First-principles data

Cu10Si3 in P-43m, (110) surface; r²SCAN; workfunction 4.79 eV